{"compound": "bare W(110)", "system": "reaction [C4H9S]* + Hf(OtBu)4 → OtBu* + [C4H9S]Hf(OtBu)3 (Hf(OtBu)4 = tetrakis(tert-butoxo)hafnium) at a full inhibitor layer of butanethiol (bound by BuSH → C4H9S* + ½ H2; 6.1 per nm²), less one molecule per cell,, 1.48 nm² cell", "method": "optB88-vdW//r²SCAN+rVV10", "remark": "not checked against measurements; from a constrained structure, not a true saddle; the reference layer relaxed to a lower form", "transition-state energy (relative to the separated reactants) [eV]": 7.31, "activation barrier (from the adsorbed state) [eV]": 8.65}
{"compound": "TiN(100) (clean surface)", "system": "reaction [C4H7O2]* + Mo(CO)6 → [C4H7O2]Mo(CO)5* + CO at a full inhibitor layer of butanoic acid (bound by nPrCOOH → C4H7O2* + ½ H2; 5.6 per nm²), 1.78 nm² cell", "method": "r²SCAN+rVV10", "remark": "not checked against measurements; from a constrained structure, not a true saddle", "transition-state energy (relative to the separated reactants) [eV]": 5.50, "activation barrier (from the adsorbed state) [eV]": 5.98}
{"compound": "methylated amorphous SiO2 as a model for SiOCH, with 2.8 Si–CH3 nm⁻² and 1.4 OH nm⁻²", "system": "reaction O-H* + Si(NCO)4 → O-Si(NCO)3* + HNCO at a full inhibitor layer of (dimethylamino)trimethylsilane (bound by SiMe3(NMe2) + H* → SiC3H9* + C2H7N; 0.7 per nm²), 1.45 nm² cell", "method": "ωB97M-V//r²SCAN+rVV10", "remark": "not checked against measurements; one patch of a glass that a learned potential made; the slab may have a lower form", "transition-state energy (relative to the separated reactants) [eV]": 1.06, "activation barrier (from the adsorbed state) [eV]": 1.88, "shift of the transition-state energy by the inhibitor (inhibited less uninhibited surface, each at its best site) [eV]": 0.47, "reaction energy (from the separated reactants to the adsorbed products) [eV]": -0.71, "reaction energy (from the separated reactants to the separated products) [eV]": -0.33}
{"compound": "clean Cu(111) surface", "system": "reaction [C4H9S]* + Ta(NtBu)(NMe2)3 → NMe2* + [C4H9S]Ta(NtBu)(NMe2)2* (Ta(NtBu)(NMe2)3 = (tert-butylimido)tris(dimethylamido)tantalum) at a full inhibitor layer of butanethiol (bound by BuSH → C4H9S* + ½ H2; 6.1 per nm²), less one molecule per cell,, 1.48 nm² cell", "method": "r²SCAN+rVV10", "remark": "not checked against measurements; a higher saddle may lie on the way; a surface atom is drawn up, over an unknown barrier; an inhibitor lifts off the surface, over an unknown barrier; an unconfirmed saddle; includes a rearrangement of the surface; the top may be a constrained point on the way into the layer", "transition-state energy (relative to the separated reactants) [eV]": 2.15, "activation barrier (from the adsorbed state) [eV]": 2.82}
{"compound": "amorphous HfO2 with 6.7 OH per nm²", "system": "reaction O-[C3H9Si]* + GaMe3 → O-GaMe2* + [C3H9Si]Me (GaMe3 = trimethylgallium) at a full inhibitor layer of (dimethylamino)trimethylsilane (bound by SiMe3(NMe2) + H* → SiC3H9* + C2H7N; 2.5 per nm²), less one molecule per cell,, 1.19 nm² cell", "method": "rev-vdW-DF2//r²SCAN+rVV10", "remark": "not checked against measurements; one patch of a glass that a learned potential made", "transition-state energy (relative to the separated reactants) [eV]": 1.40, "activation barrier (from the adsorbed state) [eV]": 2.23, "reaction energy (from the separated reactants to the adsorbed products) [eV]": -0.16, "reaction energy (from the separated reactants to the separated products) [eV]": 0.24}
{"compound": "Ru(0001) + (2×2)-O_hcp at θ = 1/4", "system": "reaction Ru(EtCp)2 → C14H17Ru* + H* (by C-H scission, on the surface's metal atoms; Ru(EtCp)2 = bis(ethylcyclopentadienyl)ruthenium) at a full inhibitor layer of (dimethylamino)trimethylsilane (bound by SiMe3(NMe2) → SiC3H9* + C2H6N*; 1.1 per nm²), 1.76 nm² cell", "method": "rev-vdW-DF2//r²SCAN+rVV10", "remark": "not checked against measurements; the inhibitors move aside, over an unknown barrier", "transition-state energy (relative to the separated reactants) [eV]": 0.44, "activation barrier (from the adsorbed state) [eV]": 1.27, "shift of the transition-state energy by the inhibitor (inhibited less uninhibited surface, each at its best site) [eV]": 1.25, "reaction energy (from the separated reactants to the adsorbed products) [eV]": -0.42}
{"compound": "clean Mo(110) surface", "system": "reaction MoF6 → MoF4* + F* + F* at a full inhibitor layer of trimethoxy(propyl)silane (bound by Si(nPr)(OMe)3 → SiC5H13O2* + CH2O* + ½ H2; 2.0 per nm²), 1.54 nm² cell", "method": "rev-vdW-DF2//r²SCAN+rVV10", "remark": "not checked against measurements; the inhibitors move aside, over an unknown barrier; the top may be a constrained point on the way into the layer", "transition-state energy (relative to the separated reactants) [eV]": -1.40}
{"compound": "amorphous-like RuO2 layer on Ru(0001) with 3.8 surface OH per nm² (modelling Ru's native oxide)", "system": "reaction O-H* + MoO2Br2 → O-MoO2Br* + HBr, 1.57 nm² cell", "method": "RPBE//r²SCAN+rVV10", "remark": "r2SCAN+rVV10 missed its lab check on barriers; its electronic state is in doubt; one patch of a glass that a learned potential made", "transition-state energy (relative to the separated reactants) [eV]": 0.81}
{"compound": "amorphous Si3N4 surface with 4.3 NH2 nm⁻² and 4.3 NH nm⁻²", "system": "reaction N-H* + MoCl5 → N-MoCl4* + HCl at a full inhibitor layer of butyltrihydroxysilane (bound by Si(nBu)(OH)3 + NH2* → SiC4H11O3* + NH3; 3.4 per nm²), 1.16 nm² cell", "method": "rev-vdW-DF2//r²SCAN+rVV10", "remark": "not checked against measurements; a higher saddle may lie on the way; from a constrained structure, not a true saddle; its edge-sharing tetrahedra may be unusually reactive; one patch of a glass that a learned potential made; the slab has a lower form", "transition-state energy (relative to the separated reactants) [eV]": 2.50, "shift of the transition-state energy by the inhibitor (inhibited less uninhibited surface, each at its best site) [eV]": 3.34}